DFT results

1. hydroxylated alpha-Al2O3 (0001) surface with 15.3 bridging OH groups per square nanometre, reaction OH* + EtSH → SEt* + H2O (surface group's replacement), 1.37 nm² cell: HSE06-D3(BJ)//r²SCAN+rVV10 (remark: not checked against measurements; a lower path may exist; the product isn't quite the equation's) barrier height referenced to the adsorbed state 2.66 eV, ETS − E(separated reactants) 2.06 eV, reverse reaction barrier relative to the adsorbed product state 0.54 eV, overall energy barrier including desorption (largest rise from any state to a later one) 2.97 eV
2. clean TiN(100), reaction SiMe3(NHSiMe3) → C6H18NSi2* + H* (by C-H scission, with the H going to the surface's N; SiMe3(NHSiMe3) = hexamethyldisilazane), 1.16 nm² cell: r²SCAN+rVV10 (remark: this method missed its lab check on barriers) surface reaction barrier starting from the adsorbed state 1.08 eV, energy of the transition state with respect to the separated reactants 0.08 eV
3. α-cristobalite SiO2(101) surface with a single-silanol density of 4.9 nm⁻², reaction O-H* + SiMe3(NMe2) → O-SiMe3* + HNMe2 (first ligand exchange), 1.63 nm² cell: rev-vdW-DF2//r²SCAN+rVV10 (remark: r2SCAN+rVV10 missed its lab check on barriers) barrier height referenced to the adsorbed state 0.71 eV, ETS − E(separated reactants) -0.26 eV, reverse reaction barrier relative to the adsorbed product state 1.41 eV, overall energy barrier including desorption (largest rise from any state to a later one) 0.78 eV
4. clean Si(001)-(2×1) apart from the reaction site, reaction SiCl2* → SiCl* + Cl* (decomposition of an adsorbed fragment; the group's Cl moves to a surface Si atom that is two bonds from its site) bridging the two atoms of one dimer (Si and Si), 2.36 nm² cell: HSE06-D3(BJ)//r²SCAN+rVV10 (remark: r2SCAN+rVV10 missed its lab check on barriers; a state with two lone dangling bonds may have a lower, spin-polarized form) energy barrier 0.74 eV, reverse barrier height Eb,rev 0.73 eV
5. amorphous TiO2 surface with an OH density of 4.1 nm⁻², reaction O-H* + MoO2Br2 → O-MoOBr2(OH)*, 1.46 nm² cell: HSE06-D3(BJ)//r²SCAN+rVV10 (remark: r2SCAN+rVV10 missed its lab check on barriers; a higher saddle may lie on the way; an unconfirmed saddle; one patch of a glass that a learned potential made) surface reaction barrier starting from the adsorbed state 0.80 eV, energy of the transition state with respect to the separated reactants -0.53 eV
6. hydroxylated monoclinic ZrO2 (-111) surface with a bridging OH density of 4.5 nm⁻², reaction Hf(MeCp)2Me(OMe) → Hf(MeCp)2(OMe)* + Me* (Hf(MeCp)2Me(OMe) = methoxo(methyl)bis(methylcyclopentadienyl)hafnium), 1.33 nm² cell: ωB97M-V//r²SCAN+rVV10 (remark: r2SCAN+rVV10 missed its lab check on barriers; includes a rearrangement of the surface) surface reaction barrier starting from the adsorbed state 1.14 eV
7. hydroxylated HfO2(-111) in the monoclinic phase, with terminal OH at 2.3 per nm², bridging OH at 2.3 per nm² and H2O at 2.3 per nm², etch step *Hf + *OH + HF(g) + HF(g) → *Hf-F + HF(g) + H2O(g) (HF turning OH into H2O, with a second HF as the proton's relay), 1.31 nm² cell: r²SCAN+rVV10 (remark: not checked against measurements; a barrierless path may exist; a higher saddle may lie on the way; a lower path may exist; the saddle covers only a later part of the step) barrier height measured from the initial state of the reaction path 0.04 eV, ETS − E_separated reactants -2.41 eV
8. (100) surface of Si0.5Ge0.5 in the 2×1 reconstruction with one H at each end of every dimer, etch step (*Ge)(*GeH)(*Si)SiF + HF(g) → (*Ge)(*GeH)SiF2 + *SiH (HF breaking the Si-Si back bond), at the Si that starts bonded to F at 1.61, Si at 2.36, Ge at 2.40 and Ge at 2.46 Å, whose 2.36 Å bond breaks, 1.22 nm² cell: r²SCAN+rVV10 (remark: this method missed its lab check on barriers; one random arrangement of the alloy) E_act (adsorbed reactants → TS) 1.55 eV, energy of the transition state with respect to the infinitely separated reactants 1.16 eV, back-reaction barrier 2.14 eV